Calculated properties

Calculations on Cs4Pb2Sn7 (Imm2) with mBJ yield a mBJ-calculated energy gap E_g of 1.45 eV.
Calculations on In2KNaPo4 (P4/mcc) with mBJ yield a mBJ-calculated energy gap E_g of 0.89 eV.